Computed values

Compound & Space group & Case & Method & Remark & Defect pairing energy (negative when pairing is favourable) [eV] \\
\hline
In7Al28As12S2Sb21 & P1 & close pair & r²SCAN+SOC & doubtful: it includes the strain energy of another functional's geometry & -0.366 \\
Zr6NiSi5 & P-1 & far pair & HISS & doubtful: it includes the strain energy of another functional's geometry & 0.218 \\